- zinc-blende InP (F-43m, no. 216), Ni at an interstitial site (Ni_i), net charge +1, 1 unpaired e⁻, 1E20 defects/cc, temperature 300 K, relaxation-time approx., free-carrier scattering omitted: PBEsol (partly with r2SCAN force constants) + T-matrix and Boltzmann transport (remark: the same calculation in r2SCAN missed its lab check on dopants that give free carriers; the defect's scattering is probably a little low; leaves out scattering by the defect's spin or reorientation; from a small supercell, whose images affect the defect strongly; sensitive to a small gap between the defect's levels) phonon frequency (below which 50% of the heat is carried) 0.95 THz, phonon mean free path (below which 50% of the heat is carried) 460 nm
- C (Fd-3m), Sr on C's site, charge +1, 3 unpaired electrons, no free-carrier scattering, 1e20 defects/cm³, 300 K, relaxation-time approximation: r2SCAN + T-matrix and Boltzmann transport (remark: this method missed its lab check on dopants that give free carriers; leaves out scattering by the defect's spin or reorientation) phonon frequency (below which 50% of the heat is carried) 12 THz, phonon mean free path (below which 50% of the heat is carried) 130 nm
- corundum (Al2O3), H at the O position (H_O), RTA solution at 300 K, spin-1/2 defects of charge -2 at 1×10²⁰ cm⁻³, off-site H in a vacancy-interstitial-type geometry, free-carrier scattering omitted: HSE06 (partly with r2SCAN force constants) + T-matrix and Boltzmann transport (remark: the same calculation in r2SCAN missed its lab check on dopants that give free carriers; the defect's scattering is probably a little low; leaves out scattering by the defect's spin or reorientation) phonon frequency (below which 50% of the heat is carried) 4.3 THz, phonon mean free path (below which 50% of the heat is carried) 34 nm
- monoclinic Ga2O3, vanadium at the Ga position, octahedral Ga site, +2 charge state, phonon-carrier scattering neglected, defect concentration 1×10²⁰ cm⁻³, 300 K, RTA: r2SCAN + T-matrix and Boltzmann transport (remark: this method missed its lab check on dopants that give free carriers; the defect's scattering is probably a little low; the change in the bonds probably reaches beyond the atoms calculated) phonon frequency (below which 50% of the heat is carried) 2.0 THz, phonon mean free path (below which 50% of the heat is carried) 79 nm